Calculations on RhI3 (rhodium(III) iodide) [C2/m, no. 12] with optB88-vdW//rev-vdW-DF2 (remark: not checked against measurements) yield a harmonic enthalpy of formation at 298 K (from solid Rh and I2 gas at 1 bar) of -0.608 eV/atom. With DFT-r2SCAN, we obtain for an In atom (bonded to 5 O and 1 H; to 5 O without the defect; 1.94 Å from the defect) at an O vacancy holding one H (charge +1; as H on metal; the missing O was bonded to 1 In, 1 Ga and 1 Zn; nearest metals Zn at 1.8 Å, In at 2.0 Å, Ga at 2.8 Å, Zn at 3.0 Å and Zn at 3.3 Å) in low-density amorphous InGaZnO4 (5.24 g/cm³) (remark: not checked against measurements; a learned potential made the glass; the structure isn't a minimum in HSE06; without the cell's charged background, about 0.2 eV higher per unit of positive charge; with the core hole its sign may differ) an initial-state In 1s binding-energy shift (relative to its element's mean in the defect-free film) of 0.27 eV and an initial-state In 1s binding-energy shift (relative to the same atom without the defect) of 0.41 eV. Calculations on the initial uptake of Mo(CO)6 after the inhibitor butanoic acid (100 Pa; a full layer wherever it stays) on uncovered Mo(110) vs. NH2/NH-terminated amorphous Si3N4 (4.3 and 4.3 per nm² respectively) (precursor partial pressure 10 Pa) with transition-state theory on optB88-vdW//r²SCAN+rVV10 (no better than guessing on published processes) (remark: r2SCAN+rVV10 missed its lab check on sticking probabilities; first steps on ideal surfaces, not a film's selectivity; one patch of a glass that a learned potential made; the slab has a lower form; this approach missed its lab check on selectivity; uptake on Mo(110) is rough) yield a log10 of the uptake rate on Mo(110) over that on Si3N4 (150 °C) of -9.4. With PBE0-D3(BJ), we obtain for the gas-phase reaction TiCl3I → TiCl3 + I a bond dissociation enthalpy at 298 K of 224.9 kJ/mol and a reaction entropy at 298 K and 1 bar of 135 J/(mol K). Calculations on the gas-phase dissociative ionization e⁻ + Si(vinyl)F2 → Si(vinyl)F⁺ + F + 2 e⁻ with CCSD(T)//ωB97X-D3(BJ) (remark: not checked against measurements) yield a thermochemical threshold energy at 0 K of 13.83 eV. Calculations on the etch step (*O)2Si(OH)2 + HF(g) + NH3(g) → (*O)SiF(OH)2 + *OH + NH3(g) (HF breaking the Si-O back bond, with NH3 as the proton's relay) on α-quartz SiO2(0001) with 9.7 geminal silanols per nm² (1.44 nm² cell) with transition-state theory on ωB97M-V//r²SCAN+rVV10 (remark: r2SCAN+rVV10 missed its lab check on barriers; a lower path may exist; the products lie above the transition state) yield a log10 of the rate constant of crossing the barrier in s⁻¹ (from the adsorbed state, 25 °C) of -12.8, a log10 of the rate constant of crossing the barrier in s⁻¹ (from the adsorbed state, 250 °C) of -2.4 and a log10 of the rate constant of crossing the barrier in s⁻¹ (from the adsorbed state, 600 °C) of 3.1. Calculations on gas-phase SnOCl2 fragmenting into SnOCl and atomic chlorine with B2GP-PLYP-D3(BJ)//ωB97X-D3(BJ) (remark: not checked against measurements) yield a bond dissociation energy at 0 K of 2.88 eV. With HSE06 ΔSCF on r²SCAN+rVV10 geometries, we obtain for a Cl atom (bonded to Hf; one of 3 alike) of intact adsorbed HfCl4 on fluorinated (-111) surface of monoclinic HfO2 with 18.3 F atoms per nm² (surface coverage 0.76 nm⁻²) (remark: not checked against measurements; the surface is metastable, as it has a lower form; partly dissociated, with a bond stretched by over 18%; a bond of the surface opens) a core-level Cl 2p3/2 binding-energy shift (relative to Cl bonded to Hf in gaseous HfCl4) of -1.29 eV. With RPBE//r²SCAN+rVV10, we obtain for the etch step CCl4(g) → CCl (on 4 Ta) + 3 Cl (each on 3 Ta) (CCl4 breaking its C-Cl bond) on uncovered Ta(110) surface (simulation cell with a 1.23 nm² cross-section parallel to the surface) (remark: not checked against measurements) a reaction energy (from the separated reactants to the product) of -8.83 eV. With HISS, we obtain for a Si dangling bond (backed by three C) near the interface of SiO2 on 4H-SiC(11-20) (0.8 Å into the 4H-SiC from interface 1, total charge 0, reaction: Si• + H2 → Si-H + H) (remark: one path at one site in one model; the same calculation in HSE06 missed its lab check) a forward barrier of 0.68 eV, a reverse barrier of 0.13 eV and a reaction energy (final less initial state) of 0.55 eV. Calculations on a Ga atom (neighbours O at 1.84, 1.85, 1.87 and 1.87 Å; nearest metal Zn at 2.80 Å; 5.1 Å from the defect) at an O vacancy (charge +1; the missing O was bonded to 3 Ga; nearest metals Ga at 2.0 Å, Ga at 2.4 Å, Ga at 2.5 Å, Ga at 3.1 Å and Zn at 3.5 Å) in amorphous Ga-Zn oxide (Ga:Zn = 5:1) with LAK on r²SCAN geometries (remark: a learned potential made the glass; this form is never the stable one in HSE06) yield a net s spin on the atom (in its PAW sphere) of 0.005 electrons, a net p spin on the atom (in its PAW sphere) of 0.004 electrons and a net d spin on the atom (in its PAW sphere) of 0.001 electrons. With DFT-PBEsol, we obtain for the band of the Hf-N stretch of N bonded to two C and Hf (mixed with the rock of CH3 bonded to N; the lower in wavenumber of 2 such; one mode per cell) at the reacting site after the step Ge-H* + Hf(NEtMe)4 → Ge-Hf(NEtMe)3* + HNEtMe on Ge(100)-(2×1):H with one H bonded to each Ge of every dimer (cell covering 1.3 square nanometres) (remark: the product may have lower forms) a mean length of the stretching bonds of 2.006 Å. Calculations on the gas-phase silylation Ti(N(CH3)2)2Cl2 + SiH4 → Ti(N(CH3)2)(SiH3)Cl2 + HN(CH3)2 with r²SCAN-D4//ωB97X-D3(BJ) (remark: not checked against measurements) yield an activation enthalpy at 298 K (from separated reactants, singlet path) of 129.1 kJ/mol. With LDA on r²SCAN+rVV10 geometries, we obtain for a short-circuited CoSi2(111)/AlN(0001)/CoSi2(111) capacitor with a wurtzite film and Si-terminated electrodes (8-cation-layer film, CaF2-type CoSi2 strained to the film lattice, abrupt monodomain model) (remark: the same calculation in HSE06 missed its lab check; an electrode reconstructed) an electron barrier (interface that the polarization points away from) of 1.61 eV, an electron barrier (interface that the polarization points toward) of 2.04 eV, a hole barrier (interface that the polarization points away from) of 2.72 eV and a hole barrier (interface that the polarization points toward) of 2.30 eV. With PBE0-D3(BJ) on r²SCAN+rVV10 geometries, we obtain for the reaction Si-O + HF → Si-F + H-O of one molecule with one Si-O bond in organosilicate glass (SiCOH) with 25% of the bridging O atoms replaced by CH2 (Si32C16O48H32 supercell) (scissile bond of 1.62 Å chosen to give a low-energy transition structure, attacked Si center bearing 3 O and 1 C, departing O 2-fold coordinated by Si with a bond angle of 127°) (remark: barely checked against measurements; the glass is a bond-switching model; probably about 0.2 eV too low, to judge by coupled cluster on molecules; the attacked bond doesn't fully break) a transition-state energy (relative to the free gas and the empty glass) of 0.59 eV and an activation barrier (from the molecule's lowest state beside the bond) of 1.11 eV. Calculations on the electron-induced loss of a singly charged bromine cation from gas-phase SiHFClBr leaving neutral SiHFCl and 2 free electrons with B2GP-PLYP-D3(BJ)//ωB97X-D3(BJ) (remark: not checked against measurements) yield a thermochemical threshold energy at 0 K of 15.72 eV. With rev-vdW-DF2, we obtain for Ni(iPr-amd)2 adsorbed on Al/Ni-terminated NiAl(110) precovered with 8.5 H per nm² (1.64 nm² cell, iPr-amd: N,N'-diisopropylacetamidinate) a shortest bond from adsorbate N to surface Al of 2.15 Å, a longest C-C bond length within the adsorbate of 1.54 Å, a longest Ni-N bond length within the adsorbate of 2.03 Å and a longest C-N bond length within the adsorbate of 1.52 Å. Calculations on P on Mo's site in 2H-MoS2 [P63/mmc] with DD-RSH-CAM (remark: a less sure level; this method missed its lab check) yield a transition level above valence band (0/-1) of 0.32 eV and a transition level below conduction band (0/-1) of 1.15 eV. Calculations on the reaction Al(acac)(CH3)* → Al(acac)* + CH3* on Al/Co-terminated CoAl(110) (acac: acetylacetonate) with harmonic transition-state theory on r²SCAN+rVV10//rev-vdW-DF2 (remark: the same calculation in rev-vdW-DF2 missed its lab check on barriers; the slab's lower magnetic state isn't used) yield a log10 of the backward rate constant in s⁻¹ (300 °C, per site at unit coverages) of 8.3. Calculations on a threefold-coordinated As with a dangling bond (bonded to one Al, one Ga and one In) near the interface of Al2O3 on As-terminated (001) In0.5Ga0.5As (1.0 Å into the In0.5Ga0.5As from interface 2, the lower As-terminated (001) face of In0.5Ga0.5As against Al2O3, total charge 0, reaction: As• + H2 → As-H + H) with r²SCAN + harmonic transition-state theory (remark: one path at one site in one model; the released atom ends up bonded, not free; the end is hardly a minimum; only H's modes are counted, with one too many at the saddle; no tunnelling; not checked against measurements) yield a kinetic isotope effect on the reverse rate, hydrogen over deuterium (at 125 °C) of 1.6 and a kinetic isotope effect on the reverse rate, hydrogen over deuterium (at 400 °C) of 1.3. Calculations on the reaction Si-CH3 + NH3 → Si-NH2 + CH4 of one molecule with one Si-CH3 bond in amorphous carbon-doped silicon oxide (SiCOH) with a methyl/Si molar ratio of one third (represented by Si30C10O55H30) (single site chosen for a low-energy product: bond length 1.83 Å, Si under attack with 3 O and 1 C neighbors, departing C with 3 H and 1 Si neighbors and angles to the bond of 109°, 112° and 113°) with transition-state theory on r²SCAN+rVV10 (remark: not checked against measurements; the glass is a bond-switching model; may be several orders of magnitude too high; no tunnelling or back reaction) yield a log10 of the rate constant in s⁻¹ (once the molecule is beside the bond, 25 °C) of -17.9 and a log10 of the rate per bond in s⁻¹ (in equilibrium with the gas at 1 bar, 25 °C) of -27.3. Calculations on the B–Cs pair (neutral atoms, isolated) (lowest electronic state located, positive if the negative end points away from Cs) with scalar-relativistic r²SCAN (remark: the basis may hold a barely bound electron too tightly) yield a dipole moment (0.15 Å apart) of -4.31 D and a dipole moment (0.45 Å apart) of 2.78 D. With PW6B95-D3(BJ)//ωB97X-D3(BJ), we obtain for the addition MoO2Br2(g) + NH3(g) → MoO(NH2)(OH)Br2(g) (remark: not checked against measurements) an activation enthalpy at 298 K (from separated reactants, singlet path) of 96.4 kJ/mol. With ωB97M-V//ωB97X-D3(BJ), we obtain for gaseous Ru(SiH3)(CO) (name: carbonyl(silyl)ruthenium) (remark: not checked against measurements; a ground state's spin is unsure) an adiabatic electron affinity of 1.19 eV.